Simulation summary

Crystal	Symmetry	Case	Theory	Result
TiNb2CN2	P3m1	-2.4% uniaxial strain parallel to [11-20]	GGA-PBEsol	density of states within about 0.2 eV of the Fermi energy 0.422 states/eV per atom; energy difference ΔE with respect to the unstrained lattice 6.210 meV per atom; longitudinal stress in uniaxial tension (+) or compression (−) -8.550 GPa
Fe2MnNi	P2/m	-	SevenNet-l3i5 (machine-learned potential)	lowest optical phonon frequency at Γ (imaginary shown as negative) 109.5 cm^-1